First-principles data

formula; space group; method; result
ordered La3IrTe0.5Se1.5; C2/m; r2SCAN+rVV10; maximum ρλ over the transport axes 79.0 ×10⁻¹⁶ Ω m²
Mg5Ir2AgIn2; P4/mbm; r²SCAN; maximum ρλ over the transport axes 35.2 ×10⁻¹⁶ Ω m²
Y3NiPd; C2/m; r²SCAN; maximum ρλ over the transport axes 34.5 ×10⁻¹⁶ Ω m²
CuNbTe2; P21/m; r²SCAN; maximum ρλ over the transport axes 73.9 ×10⁻¹⁶ Ω m²
Ni2Zn; C2/m; r²SCAN; "maximum ρλ over the transport axes 10.1 ×10⁻¹⁶ Ω m²; current spin polarization 34 %"
Y2Ru2Si; C2/c; r²SCAN; maximum ρλ over the transport axes 52.0 ×10⁻¹⁶ Ω m²
Sc2Cu4Zn5; Fmmm; r²SCAN; maximum ρλ over the transport axes 25.8 ×10⁻¹⁶ Ω m²
Mg16GaAl12; Cm; r²SCAN; maximum ρλ over the transport axes 21.2 ×10⁻¹⁶ Ω m²
Ba2Pd5Si4; Cmce; r²SCAN; maximum ρλ over the transport axes 38.6 ×10⁻¹⁶ Ω m²
Ti5Nb5Mo2; C2/m; r²SCAN; maximum ρλ over the transport axes 16.6 ×10⁻¹⁶ Ω m²
Y3Sc4Ir4; Immm; r²SCAN; maximum ρλ over the transport axes 46.0 ×10⁻¹⁶ Ω m²
YScGe; P-62m; r²SCAN; "maximum ρλ over the transport axes 81.4 ×10⁻¹⁶ Ω m²; current spin polarization 63 %"
Np6PuO12; P-1; r2SCAN+U; "maximum ρλ over the transport axes 338 ×10⁻¹⁶ Ω m²; current spin polarization 100 %"
Ti5BBi3; P63/mcm; r²SCAN; maximum ρλ over the transport axes 46.0 ×10⁻¹⁶ Ω m²
CaMg2Zn; P4/nmm; r²SCAN; maximum ρλ over the transport axes 18.6 ×10⁻¹⁶ Ω m²
Ba2LaF8; I4/mmm; r²SCAN; "maximum ρλ over the transport axes 397 ×10⁻¹⁶ Ω m²; current spin polarization -100 %"
Sc2Ni2Ga3; C2/m; r²SCAN; maximum ρλ over the transport axes 25.7 ×10⁻¹⁶ Ω m²
titanium(III) sulfide (Ti2S3); R-3; r²SCAN; maximum ρλ over the transport axes 74.8 ×10⁻¹⁶ Ω m²
BaSrMgZn; P4mm; r²SCAN; maximum ρλ over the transport axes 31.4 ×10⁻¹⁶ Ω m²
LaCo2SnN; Cmcm; r²SCAN; maximum ρλ over the transport axes 40.4 ×10⁻¹⁶ Ω m²
Ba2Pt4InAs3; P-4m2; r²SCAN; maximum ρλ over the transport axes 48.6 ×10⁻¹⁶ Ω m²
Mo3RuBe8; P3m1; r²SCAN; maximum ρλ over the transport axes 16.6 ×10⁻¹⁶ Ω m²
Nb3Mn; Cmcm; r²SCAN; maximum ρλ over the transport axes 17.1 ×10⁻¹⁶ Ω m²
La2Co3PdAs4; P-4m2; r²SCAN; maximum ρλ over the transport axes 40.4 ×10⁻¹⁶ Ω m²
Mn3N4; Pnma; r²SCAN; maximum ρλ over the transport axes 78.1 ×10⁻¹⁶ Ω m²
NbWSeS3; Pm; r2SCAN+rVV10; maximum ρλ over the transport axes 763 ×10⁻¹⁶ Ω m²
BaPdCuAl; R3m; r²SCAN; maximum ρλ over the transport axes 40.5 ×10⁻¹⁶ Ω m²
ScMn6AlGe5; P-6m2; r²SCAN; maximum ρλ over the transport axes 59.5 ×10⁻¹⁶ Ω m²
CaY2; Cmcm; r²SCAN; "maximum ρλ over the transport axes 76.6 ×10⁻¹⁶ Ω m²; current spin polarization -18 %"
Sc5Ga2Sb2; Cmce; r²SCAN; "maximum ρλ over the transport axes 130 ×10⁻¹⁶ Ω m²; current spin polarization 68 %"
vanadium digermanide (VGe2); I4/mcm; r²SCAN; maximum ρλ over the transport axes 18.3 ×10⁻¹⁶ Ω m²
ThRh2Ga; P63/mmc; r²SCAN; maximum ρλ over the transport axes 18.9 ×10⁻¹⁶ Ω m²